Computed values

formula, space group, system, functional, remark, result
a-HfO2 with a surface OH coverage of 6.7 per nm², -, "reaction [C2H3O2]* + HfCp2Cl2 → Cl* + [C2H3O2]Hf(C5H5)2Cl* (HfCp2Cl2 = dichlorobis(cyclopentadienyl)hafnium) at a full inhibitor layer of acetic acid (bound by AcOH + OH* → C2H3O2* + H2O; 6.7 per nm²), 1.19 nm² cell, gas at 10 Pa", transition-state theory on optB88-vdW//r²SCAN+rVV10, "not checked against measurements; a higher saddle may lie on the way; an unconfirmed saddle; in the adsorbed product the ligand only bridges to the surface; one patch of a glass that a learned potential made; the product can fall back, so it assumes a further step that takes 1 s; with estimated vibrations", "log10(net TOF / s⁻¹) at 150 °C, without competing reactions -16.3; log10(net TOF / s⁻¹) at 250 °C, without competing reactions -16.0; log10(net TOF / s⁻¹) at 350 °C, without competing reactions -15.9"
diamond (C), -, "F substitutional (F_C), charge +2, spin 1/2, about C3v symmetry, nucleus: C with 4 C at 1.53 to 1.57 Å, 2.31 Å from the atom with the most spin, mean of 6 alike", HSE06 hybrid DFT, -, isotropic HFCC for ¹³C 12.3 MHz; b(¹³C) (where A∥ = a + 2b) 1.34 MHz; N↑ − N↓ in the atom's Voronoi cell 0.011 electrons; site-projected net spin of s character (PAW sphere) 0.002 electrons; integrated p spin density inside the atomic PAW sphere 0.006 electrons
O2* → 2 O* on Al/Sc-terminated Al3Sc(111), -, -, RPBE//rev-vdW-DF2, not checked against measurements, ΔrE for separately adsorbed species -5.34 eV
"initially bare cubic TaN(100), after replacing 2.6 N per nm² by O", -, 0.77 nm² cell, r²SCAN+rVV10, "a rebuilt layer, which a real surface needn't reach; r2SCAN+rVV10's magnetism here may be an artefact; the starting surface has a lower form", "Q_Bader (mean, before modification) of surface Ta that ends up bonded to 1 added O 1.90 e; mean Bader charge of surface Ta bonded to 1 added O, after modification 2.48 e; average backbond length to N before the modification for surface Ta bound to 1 of the added O (intact backbonds only) 2.220 angstrom; dbb(Ta–N), mean over intact back bonds, after modification, surface Ta bonded to 1 added O 2.223 angstrom"
"6-atom Mo cluster on TiN(111), with a full layer of O in the places of the next N, and H on one O in three", -, "lowest form found, unreacted with the surface", r²SCAN+rVV10, this method missed its lab check; rests on an intact structure that is metastable against reacting with the surface; an idealized termination, "cluster binding energy per atom vs. separated adatoms on the surface (positive = bound) 2.10 eV; single-atom removal energy, referenced to an isolated adatom on the surface 3.32 eV; energy per atom relative to the bulk metal 2.63 eV; cluster binding energy per atom with respect to atoms in vacuum (> 0 if bound) 3.35 eV; energy to split into supported clusters of 4 and 2 atoms 4.04 eV; energy to split into supported clusters of 3 and 3 atoms 5.21 eV"
aqueous cleavage of the Ge-Ge bond of Ge(GeH3)(OH)2-GeH3 (a cluster model of germanium) by HF with H3O⁺, -, "3 further explicit waters, etchant at 1 mol/L, its parts already together, associative path", r²SCAN-D4/SMD//B3LYP-D4, this method missed its lab check, "G(reactant complex) − G(separated reactants) at 25 °C 2.4 kJ/mol; G_rel of the 1st TS (Ge–F formation with 2-fold H transfer, 25 °C, separated reactants as reference) 31.1 kJ/mol; free energy of intermediate 1 (adduct) at 25 °C with respect to the separated reactants 10.4 kJ/mol; Gibbs free energy of TS2 (Ge–Ge cleavage with 2 H transfers) relative to the separated reactants at 25 °C 138.9 kJ/mol; Gibbs free energy change at 25 °C from the separated reactants to the second intermediate, with the bond broken and a new group bonded to the central atom 131.0 kJ/mol; relative free energy of the product complex (PC) at 25 °C, with the sum of the isolated reactants set to zero -4.0 kJ/mol"
wurtzite-structure Zn0.67Mg0.33O with 12.5% cation-site occupancy by lanthanum and 6.25% charge-compensating metal-site vacancies, -, "stress-free, one quasi-random Zn23Mg16La6O48 cell", r²SCAN+rVV10, this method missed its lab check, εxx^∞ (x ⊥ c) 3.72; high-frequency dielectric constant parallel to the c axis 3.74
amorphous gallium zinc oxide with an atomic Ga:Zn ratio of 1:5, -, "O atom (neighbours Ga at 1.81 Å (which has 3 O), Zn at 1.94 Å (4 O), Zn at 2.02 Å (4 O); 2.66 Å from the defect) at an O vacancy (charge +1; the missing O was bonded to 2 Ga and 1 Zn; nearest metals Ga at 1.4 Å, Ga at 1.7 Å, Zn at 2.6 Å, Zn at 3.1 Å and Zn at 3.2 Å)", LAK on r²SCAN geometries, not checked against measurements; a learned potential made the glass; the structure isn't a minimum in HSE06; this form is never the stable one in HSE06, isotropic ¹⁷O hyperfine constant a_iso -43.2 MHz; ¹⁷O hyperfine tensor eigenvalue closest to zero -24.7 MHz; intermediate-magnitude principal value of the ¹⁷O hyperfine tensor -25.3 MHz; ¹⁷O hyperfine coupling Azz (largest-magnitude principal value) -79.6 MHz
gas-phase dissociation ZnMe(StBu) → ZnMe + StBu, -, -, B2GP-PLYP-D3(BJ)//ωB97X-D3(BJ), not checked against measurements, bond cleavage energy at 0 K 3.47 eV
InGaZnO4 in the amorphous phase, -, "O atom (bonded to 2 In and 1 Ga; 2.53 Å from the defect) at an O vacancy (charge +2; the missing O was bonded to 3 In and 1 Zn; nearest metals Zn at 1.7 Å, In at 2.2 Å, In at 2.3 Å, Ga at 3.1 Å and Ga at 3.3 Å)", r2SCAN meta-GGA, "not checked against measurements; a learned potential made the glass; includes a lasting rearrangement of the glass; without the cell's charged background, about 0.2 eV higher per unit of positive charge; with the core hole its sign may differ", initial-state chemical shift of the O 1s binding energy from its mean in the defect-free film -0.34 eV; change in the atom's initial-state O 1s binding energy on introducing the defect 0.04 eV
(001) CuCl2, -, "ligand transfer Cl* + HCOOH → HCOO* + HCl, which hands HCOO to a top Cu atom (originally bonded to 4 Cl), 1.67 nm² cell", rev-vdW-DF2//r²SCAN+rVV10, not checked against measurements; a lower magnetic state may exist; its electronic state is in doubt, "E_ads of the reactant prior to reaction (more negative = stronger binding) -0.20 eV; ΔE_rxn (separated reactants → separated products) 0.76 eV; reaction energy from the separated reactants to the adsorbed products, before desorption 0.56 eV; desorption energy of the product molecule 0.20 eV"
the first intermediate in the aqueous cleavage of the Ge-O bond of Ge(OH)3-OGe(OH)3 (a cluster model of GeO2) by HF, -, "3 further explicit waters, etchant at 1 mol/L, associative path; at this point: adduct", ωB97M-V/SMD//B3LYP-D4, -, Wiberg bond order (WBO) of the germanium–oxygen bond to the leaving group 0.54; net atomic charge of the germanium centre from intrinsic atomic orbitals 1.76 e; IAO partial charge of the leaving oxygen atom -0.92 e; Ge-F WBO (newly formed bond) 0.48
H transfer from adsorbed Si3H8 to the Ni/Si-terminated NiSi(010) surface (unit cell with b < a < c) to give SiH3SiHSiH3* and H*, -, -, RPBE//rev-vdW-DF2, not checked against measurements; an adsorbate has partly split; the surface itself rearranges; a bond is so stretched that an adsorbate may be little more than its pieces, ΔrE for separately adsorbed species -0.67 eV
hexagonal Au2InGa2, P6_3/mmc, "(0001) top surface, current in that plane and perpendicular to [11-20], single crystal with fully diffuse surfaces", r²SCAN + a Boltzmann size-effect model, not checked against measurements; its bulk resistivity comes from a calculation that missed its lab check, thin-film resistivity at 295 K and 5 nm thickness 18.3 uOhm cm; thin-film resistivity at 295 K and 10 nm thickness 13.9 uOhm cm; thin-film resistivity at 295 K and 20 nm thickness 11.6 uOhm cm
gaseous NbCl4(SMe)⁻, -, "doublet, anion of: tetrachloro(methanethiolato)niobium", ωB97X-D3(BJ), -, highest chlorine atomic spin population (Hirshfeld) 0.07; Hirshfeld spin population on the methanethiolato ligand 0.05
tetragonal CuAl2, I4/mcm, "free-standing 1.35 nm diameter [100] nanowire, 60 atoms per repeat, as Al40Cu20, 300 K, current along the wire", r2SCAN meta-GGA, not checked against measurements; partly reconstructed from the ideal cut; the k-mesh may miscount a channel, ballistic Landauer conductance at μ − EF = -0.2 eV 8.03 G₀; ballistic Landauer conductance at μ − EF = -0.1 eV 7.54 G₀; ballistic Landauer conductance at μ − EF = +0.1 eV 8.97 G₀; ballistic Landauer conductance at μ − EF = +0.2 eV 7.26 G₀
"In-Ga-Zn oxide (amorphous, 3:2:1 metal atomic ratio)", -, "In atom (bonded to 6 O at 2.13 to 2.26 Å), defect-free, quenched sample 2", HSE06 on r²SCAN geometries, "such values missed their lab check, which had only other elements; a learned potential made the glass", C_Q (e²qQ/h) of ¹¹⁵In -70 MHz
gas-phase reaction CH3CH(CH3)NCHCH3 → CH3CHCH3 + CH3CHN, -, -, optB88-vdW//PBE0-D3(BJ), not checked against measurements, enthalpy of reaction at 298 K 297.6 kJ/mol
HfZrO4, Pc, "Pt on Hf's site, net spin 0 μB at charge -2 and 1 μB at charge -3, in a metastable form at charge -2", DD-r²SCAN, it has rearranged away from the named sites; one charge is never the lowest (negative U); the host also self-traps holes; such values missed their lab check, FWHM at 0 K of the luminescence from hole capture by a centre of charge -3 0.53 eV
gaseous Mg(NH2)(NEt2), -, name: amido(diethylamido)magnesium, ωB97M-V//ωB97X-D3(BJ), -, magnesium 3s content of the orbital containing the added electron in the relaxed negative ion 51 %; nitrogen 2s content of the orbital containing the added electron in the relaxed negative ion 5 %; nitrogen 2p content of the orbital containing the added electron in the relaxed negative ion 5 %; proportion of the added electron's orbital lying outside the occupied shells of the free atoms at the optimized anion geometry 36 %; root-mean-square radius of the excess electron's orbital at the optimized anion geometry 2.7 angstrom
a-SiO2 with a surface OH coverage of 4.1 per nm², -, "reaction Ru(tmm)(CO)3 → Ru(tmm)(CO)2* + CO (Ru(tmm)(CO)3 = tricarbonyl(trimethylenemethane)ruthenium) at a full inhibitor layer of HCOOH (bound by HCOOH + OH* → CHO2* + H2O; 4.1 per nm²), less one molecule per cell,, 1.45 nm² cell, gas at 10 Pa", transition-state theory on optB88-vdW//r²SCAN+rVV10, not checked against measurements; one patch of a glass that a learned potential made; the slab has a lower form; with estimated vibrations, base-10 logarithm of the unimolecular rate constant from the adsorbed state in s⁻¹ at 250 °C -5.2
beta-SiC, -, "Ti at an interstitial site (Ti_i), charge +4, no free-carrier scattering, 1e20 defects/cm³", PBEsol (partly with r²SCAN force constants) + T-matrix and Boltzmann transport, "the same calculation in r2SCAN missed its lab check on dopants that give free carriers; the defect's scattering is probably a little low; may not be converged in the phonon mesh; from a small supercell, whose images affect the defect strongly", lattice thermal conductivity κL at 300 K for a boundary mean free path of 20 nm 24.6 W/mK; lattice thermal conductivity κL at 300 K for a boundary mean free path of 100 nm 49.8 W/mK; lattice thermal conductivity κL at 300 K for a boundary mean free path of 1000 nm 94.2 W/mK
cubic NiSi2, Fm-3m, "free-standing 0.72 nm thick (100) film, 5 atomic layers, both faces Si-terminated", PBEsol on rescaled r²SCAN geometries, -, N(EF) 0.343 states/(eV atom)
reaction RhF6* + AlCl3* → RhF5* + AlCl3F* on the Al/Rh-terminated RhAl(110) surface, -, -, optB88-vdW//rev-vdW-DF2, "the same calculation in rev-vdW-DF2 missed its lab check; only an estimate, as no saddle converged; the top lies below the separated reactants or products", transition-state energy relative to the separately adsorbed reactants -1.67 eV
Ni-doped tetragonal (P42/nmc) ZrO2 with Ni on 9.38% of cation sites and compensating vacancies on 4.69% of O sites, -, "stress-free, one quasi-random Zr29Ni3O61 cell", DFT-LDA, "the same calculation in r2SCAN+rVV10 missed its lab check; the gap is narrow, which makes responses unsure", one third of the trace of the static dielectric tensor at fixed strain 32.0; smallest principal component of the clamped static dielectric tensor 26.6; intermediate principal static dielectric constant at constant strain 31.0; maximum principal value of the clamped static dielectric tensor (constant strain) 38.2
a-Si3N4 with an areal density of 4.3 per nm² for NH2 and 4.3 per nm² for NH, -, "MoO2Cl2 adsorbed on a full inhibitor layer of CF3COOH (bound by CF3COOH + NH2* → C2O2F3* + NH3; 3.4 per nm²), 1.16 nm² cell", r²SCAN+rVV10, not checked against measurements; one patch of a glass that a learned potential made; the slab has a lower form, non-dissociative adsorption energy (negative if bound) -0.83 eV
"SiH3N(CH3)2 on δ-Ni2Si(100), Ni-terminated, in the b < a < c axis setting", -, -, optB88-vdW//rev-vdW-DF2, "the same calculation in rev-vdW-DF2 missed its lab check on binding energies; some starts fell apart, so it may be short-lived", harmonic Gibbs free energy of adsorption at 10 Pa and 200 °C -0.71 eV; harmonic Gibbs free energy of adsorption at 10 Pa and 300 °C -0.41 eV; harmonic Gibbs free energy of adsorption at 10 Pa and 400 °C -0.12 eV
otherwise H-covered Si(001)-2×1, -, "reaction SiF4(g) → SiF3* + F* (dissociative adsorption) at the two atoms of one dimer (bare Si and bare Si), 2.36 nm² cell", transition-state theory on HSE06-D3(BJ)//r²SCAN+rVV10, r2SCAN+rVV10 missed its lab check on barriers, "log10 reaction rate (s⁻¹ per free site, from the gas, 1 Torr, 400 °C) 1.5; log10 reaction rate (s⁻¹ per free site, from the gas, 1 Torr, 600 °C) 1.7; log10 reaction rate (s⁻¹ per free site, from the gas, 1 Torr, 800 °C) 1.9; log10 reaction rate (s⁻¹ per free site, from the gas, 1 Torr, 1000 °C) 2.1; log10(kf/s⁻¹) at 400 °C starting from the adsorbed pre-reaction complex 9.5; log10(kf/s⁻¹) at 600 °C starting from the adsorbed pre-reaction complex 10.1"
"In-Ga-Zn oxide (amorphous, 5:1:6 metal atomic ratio)", -, "O atom (bonded to 2 In, 1 Ga and 1 Zn; 3.27 Å from the defect) at an O vacancy holding two H (charge +2; as one H on metal and a hydroxyl; the missing O was bonded to 2 In and 1 Ga; nearest metals Ga at 1.7 Å, In at 2.1 Å, Zn at 3.2 Å, In at 3.3 Å and Zn at 3.4 Å)", r2SCAN meta-GGA, such values missed their lab check; a learned potential made the glass, NQCC C_Q for ¹⁷O 3.79 MHz; η (EFG) 0.64
gaseous TiCl2Br2, -, name: dibromodichlorotitanium, B2GP-PLYP-D3(BJ)//ωB97X-D3(BJ), not checked against measurements, adiabatic ionization energy (AIE) 10.45 eV; vertical EA 2.11 eV; EA (adiabatic) 2.64 eV; vertical detachment energy (VDE) of the anion 2.96 eV
trigonal Ag5Pb2O6, P-31m, r2SCAN structure, r²SCAN + Boltzmann transport with a constant mean free path, not checked against measurements, "orbital magnetoresistance with the field perpendicular to the current (three-axis average, field × mean free path = 100 T nm) 0.14 %; orbital magnetoresistance with the field perpendicular to the current (three-axis average, field × mean free path = 1000 T nm) 10 %; orbital contribution to the longitudinal magnetoresistance at Bλ = 100 T nm, averaged over x, y and z 0.008 %; orbital contribution to the longitudinal magnetoresistance at Bλ = 1000 T nm, averaged over x, y and z 0.39 %"
"In-Ga-Zn oxide (amorphous, 2:2:1 metal atomic ratio)", -, "In atom (bonded to 6 O; 2.63 Å from the defect) at interstitial H (charge -1; as a hydroxyl; nearest metals Zn at 2.5 Å, In at 2.6 Å, In at 2.6 Å, Zn at 2.9 Å and Ga at 3.0 Å)", r2SCAN meta-GGA, "not checked against measurements; a learned potential made the glass; metals trap two of the electrons, and in HSE06 such forms are almost never as stable as charge +1; includes a lasting rearrangement of the glass; without the cell's charged background, about 0.2 eV higher per unit of positive charge; with the core hole its sign may differ", initial-state chemical shift of the In 1s binding energy from its mean in the defect-free film 0.00 eV; change in the atom's initial-state In 1s binding energy on introducing the defect -0.04 eV